Compound & Case & Theory & Remark & Segregation energy from a substitutional site in bulk W (negative if bound) [eV] \\
\hline
Si at the Σ7 (321)[-111] symmetric tilt grain boundary in bcc W & solute on the W site 0.6 Å away from the interface plane, boundary area of 0.94 nm² per solute atom & r2SCAN & this method missed its lab check & -1.26 \\